Computed values

Q: What does HSE06@PBE give for a sheet of 1T-HfSe2 (P-3m1) (1 layer)?
A: The electron affinity is 4.57 eV.

Task: estimate the PET-OMAD-S (machine-learned potential) result for the (100) surface of In3P2As (I-4m2) (4.2 Å film).
Answer: surface energy 0.54 J/m2

Task: estimate the DFT (PBEsol) result for the (11-20) TiNbN2 surface (P3m1) (8.0 Å slab).
Answer: density of states within about 0.2 eV of the Fermi level 0.615 states/eV per atom

Task: estimate the LAK result for double perovskite Ba2MnMoO6 (remark: doubtful: the average over energy may be far from the value at the Fermi level itself, and can even change the other way).
Answer: spin polarisation near the Fermi level 31.40 %

Q: What does r2SCAN meta-GGA give for a film, in (100) orientation, of Ba2PdO3 (roughly 10 angstroms thick)?
A: The work function is 2.36 eV.

Q: What does r²SCAN+rVV10 give for the (010) Cd2HgSTe2 surface (Imm2) (4.5 Å slab)?
A: The electron affinity is 4.17 eV.

Q: What does DFT (PBE) give for ordered InAs0.25Sb0.5P0.25 (Pm)?
A: The mean distance from Sb to its 4 nearest neighbours is 2.824 Å and the mean distance from P to its 4 nearest neighbours is 2.660 Å.

Task: estimate the DFT (PBE) result for the (10-10) 2H-SiC surface (P6_3mc) (H-terminated 8.0 Å slab).
Answer: calculated smallest direct gap 3.158 eV
Experiment gives bulk SiC (cubic, F-43m) a smallest direct gap of 6.0 eV (300 K).

Q: What does DFT (PBEsol) give for the (001) CoAl surface (C2/m) (3.9 Å slab)?
A: The density of states within about 0.2 eV of the Fermi level is 1.096 states/eV per atom and the spin polarisation near the Fermi level is -30.84 %.

Q: What does DFT (PBE) give for the (001) Ag2CO3 surface (P2_1/m) (15.0 Å slab)?
A: The ionization energy is 6.10 eV.

Q: What does DFT (PBEsol) give for the (0001) α-quartz GeO2 surface (P3_221) (7.7 Å slab)?
A: The electron affinity is 5.76 eV.

Q: What does DFT (PBE) give for a 2D form of Sb2Se3?
A: The electron affinity is 4.93 eV.

Q: What does DFT (PBEsol) give for WGeSi (Cmmm)?
A: The lowest optical phonon at the zone centre (negative if imaginary) is 127.3 cm⁻¹.

Task: estimate the DFT (PBEsol) result for the (100) PdNiGeSi surface (Pmn2_1) (3.4 Å slab).
Answer: density of states within about 0.2 eV of the Fermi level 0.540 states/eV per atom

Q: What does WC give for a sheet of Cr2I5Cl?
A: The net magnetic moment is 0.75 μB/atom.

Task: estimate the DFT (PBE) result for Nb substituting for Ti in Hf2TiC3 (P-3m1) (1 in 4).
Answer: lattice constant a 3.230 Å, lattice constant c 7.893 Å, mean distance from the doped site to its 6 nearest neighbours 2.244 Å and change in volume per atom 0.624 %

Task: estimate the PBE+D3(BJ) result for a 2D form of NbMoS4 (Cm) (1L).
Answer: mean distance to the nearest neighbour 2.422 Å, height between the outermost atoms 3.135 Å, lattice constant a 3.245 Å and lattice constant b 5.624 Å

Task: estimate the DFT (PBE) result for the (100) surface plane of VO2(R) (6.9 Å slab).
Answer: density of states within about 0.2 eV of the Fermi level 0.414 states/eV per atom, spin polarisation near the Fermi level 95.87 % and largest spin moment on one atom 1.099 μB

Task: estimate the DFT (PBEsol) result for the (100) surface of RbAuO2 (Cmcm) (4.7 Å film).
Answer: electron affinity 1.66 eV

Q: What does DFT (PBEsol) give for CoNiCu2 (Pmmm)?
A: The Poisson's ratio (Hill average) is 0.337, the longitudinal speed of sound in a polycrystal is 5.572 km/s, the transverse speed of sound in a polycrystal is 2.763 km/s and the elastic Debye temperature is 416.8 K.

Task: estimate the PET-OMat-S (machine-learned potential) result for ordered Mg0.25Cd0.5Zn0.25Te (Amm2).
Answer: volume 34.1 Å³/atom

Q: What does DFT-LDA give for a 2D form of SO6I2 (C2/c) (1L)?
A: The cleavage energy is 0.33 J/m2.

Task: estimate the DFT (PBE) result for a (010) film of FeB (about 7 Å thick, with Co for the outermost Fe).
Answer: density of states within about 0.2 eV of the Fermi level 0.812 states/eV per atom, spin polarisation near the Fermi level -61.20 % and largest spin moment on one atom 1.305 μB

Task: estimate the DFT (PBE) result for the (001) ZnAs surface (Pbca) (7.6 Å slab).
Answer: electron affinity 3.88 eV